HSE06 gives BaSn2As2 (space group R-3m) a calculated band gap with spin-orbit coupling of 0.00 eV.
r2SCAN gives tetragonal CaCu₄Zn₈ (space group I4/mmm, No. 139) a field gradient Vzz (Ca) of 1.00 ×10²¹ V/m², a field gradient's asymmetry (Ca) of 0.00, a quadrupole coupling size (Ca) of 0.982 MHz, a highest NQR line (Ca) of 0.210 MHz, a field gradient Vzz (Cu) of -2.37 ×10²¹ V/m² and a field gradient's asymmetry (Cu) of 0.14.
r2SCAN + spin-orbit coupling gives hexagonal AuLa₃Se₇Sn (space group P6₃, No. 173) a r2SCAN gap with the coupling of 1.61 eV.
r2SCAN predicts that SrCu2S2 (space group Pnma) has an electron mass (along b) of 0.22 m_e, an electron mass (along c) of 0.32 m_e and an electron mass (along a) of 0.44 m_e.
r2SCAN gives cubic Au₄Sn₃ (space group I4̄3d, No. 220) a mean Bader charge (Au) of -0.58 e and a mean Bader charge (Sn) of 0.77 e.
r2SCAN predicts that orthorhombic AlGe₃Sr₂ (space group Fmmm, No. 69) has a volume of 25.5 Å³/atom.
r2SCAN+U+rVV10 gives tetragonal Cl₄I₂MoRb₂ (space group I4/mmm, No. 139) a largest spin moment within a sphere of 1.43 μB.
r2SCAN predicts that hexagonal AsBiTi₂ (space group P6₃/mmc, No. 194) has a unscreened plasma energy of free electrons of 2.16 eV, a lowest plasmon of 17.92 eV, a sunlight absorbed by an opaque piece of 47 %, a daylight through a 10 nm film of 22 %, a width of hyperbolic range of 0.00 eV and a mean interband ε2 from 800 to 2500 nm of 34.
r2SCAN predicts that RbBS3 (space group P21/c) has a bulk modulus of 19 GPa.
r2SCAN predicts that FrLiCdSe2 (space group I-4m2) has a r2SCAN gap without the coupling of 2.10 eV.
r2SCAN gives orthorhombic AlHfNb (space group Imma, No. 74) a plasma frequency of 3.81 eV, a rms Fermi velocity of 3.35 ×10⁵ m/s, a resistivity times mean free path of 12.4 ×10⁻¹⁶ Ω m², a lowest plasma frequency of 3.65 eV, a highest plasma frequency of 4.10 eV and a resistivity times mean free path along best axis of 11.4 ×10⁻¹⁶ Ω m².
r2SCAN gives VFe2Ni (space group P4/mmm) a field gradient Vzz (V) of -0.05 ×10²¹ V/m², a field gradient's asymmetry (V) of 0.00, a quadrupole coupling size (V) of 0.064 MHz, a highest NQR line (V) of 0.014 MHz, a field gradient Vzz (Fe) of 2.49 ×10²¹ V/m² and a field gradient's asymmetry (Fe) of 0.60.